When an O atom (bonded to 2 In, 1 Ga and 1 Zn; 3.37 Å from the defect) at an O vacancy holding one H (charge +1; as H on metal; the missing O was bonded to 4 In; nearest metals In at 2.1 Å, In at 2.3 Å, In at 2.3 Å, In at 2.5 Å and Ga at 3.5 Å) in amorphous In-Ga-Zn oxide (In:Ga:Zn = 3:1:2) is calculated with LAK on r2SCAN geometries (remark: such values missed their lab check; a learned potential made the glass), the ¹⁷O NMR quadrupolar coupling parameter C_Q is 2.23 MHz.